First-principles data

According to r2SCAN+rVV10, against HSE06's band edges, copper incorporated on the cadmium sublattice in ordered CdSe$_{0.8}$S$_{0.2}$ in P3m1, no. 156 has an acceptor energy level E$_A$ measured from the top of the valence band of 1.00 eV and a deepest defect transition level, from the nearer of the VBM and CBM of 0.57 eV.
According to a hydrogen-like model (on r2SCAN's band mass), interstitial fluorine in Cu$_2$HgS$_4$Sn in I$\bar{4}$2m, no. 121 (remark: a hydrogen-like estimate) has an acceptor energy level E$_A$ measured from the top of the valence band of 0.03 eV and a deepest defect transition level, from the nearer of the VBM and CBM of 0.03 eV.